Si(111) whose top-layer Si atoms each carry one H, etch step (*Si)SiI3 + I(g) → *Si• + SiI4(g) (I• breaking the last Si-Si back bond), 1.15 nm² slab cell by r2SCAN+rVV10 (remark: without the halogen atom's spin-orbit coupling) -> ΔZPE_ads (before reaction) 0.01 eV, zero-point energy correction to the reaction energy, from separated reactants to separated products 0.00 eV